Calculated properties

ZnHg3CdTe5(11-20) [R3m], 6.8 Å thick layer / DFT-r2SCAN / ionization energy: 5.24 eV
TaS2 [R-3m] / HSE06+D3(BJ) / density of states within about 0.4 eV of the Fermi level: 0.364 states/eV per atom
famatinite-type Cu3AsSe4 / DFT-r2SCAN / density of states within about 0.4 eV of the Fermi level: 0.341 states/eV per atom
NiPd2Sc [P4/mmm], neutral missing Sc atom, pure-element reservoirs, 32-atom supercell / SevenNet-l3i5 (machine-learned potential) / formation energy: 3.70 eV
PdCo [R-3m] / DFT-HSE06 / calculated band gap: 0.00 eV; vs measured: Pd0.5Co0.5 (alloy): band gap 0 eV (metallic, no gap)
SnSSe [Pccm] / PET-MAD-S 1.6+D3(BJ) (machine-learned potential) / volume: 30.7 Å³/atom
CaSeO4 [Cmce], Te atom occupying a Se lattice site, 1 of 4 replaced / DFT-HSE06 / lattice constant a: 7.269 Å / lattice constant b: 14.57 Å / lattice constant c: 6.545 Å / mean distance from the doped site to its 4 nearest neighbours: 1.803 Å / change in volume per atom: 3.104 %
In6Ti5 [Immm], neutral missing Ti atom (site 2 of 3), calculated in a cell of 33 atoms / DFT-r2SCAN / density of states within about 0.4 eV of the Fermi level: 0.752 states/eV per atom
PdPt2Co(110) [P4/mmm], 3.8 Å thick layer / DFT-HSE06 (remark: doubtful: the run may have ended in a false, metastable or unconverged electronic or spin state) / work function: 5.25 eV
hexagonal CoMnGe, Ir atom occupying a Co lattice site, 1 of 12 replaced / DFT-r2SCAN / substitution energy: -0.26 eV
TaMoS2Se2 [P2/m] / DFT (LDA) (remark: doubtful: it includes the strain energy of another functional's geometry) / formation energy: -0.94 eV/atom
RbKCs2Te6 [Cm] / DFT-HSE06 / calculated band gap: 1.31 eV
Ca2SrBaSb2O [I4mm] / DFT-r2SCAN / calculated band gap: 1.00 eV
W2NbTiN4 [Amm2] / r2SCAN+rVV10 / density of states within about 0.4 eV of the Fermi level: 0.270 states/eV per atom
ZnCuNiZr [F-43m] / DFT-HSE06 / density of states within about 0.4 eV of the Fermi level: 0.569 states/eV per atom
Zn2YGe2(001) [Cmcm], 4.0 Å thick layer / mBEEF (remark: doubtful) / work function: 4.39 eV